{"formula": "near-interfacial nitrogen vacancy in the SiO2/GaN(1-100) system", "case": "distance from interface 1 into GaN = 6.2 Å, 4 bonds to Ga", "xc": "HSE06", "remark": "one site in one model; this method missed its lab check", "A_iso(69Ga) of the atom with the highest spin population, q = +2 [MHz]": 81.3}
{"formula": "an N vacancy with added H near the interface of Al2SiO5 on GaN(0001)", "case": "0.8 Å into the GaN from interface 2, the N face, (000-1), of GaN against Al2SiO5", "xc": "HSE06", "remark": "one site in one model; this method missed its lab check", "A_iso(69Ga) of the atom with the highest spin population, q = +1 [MHz]": 854.0}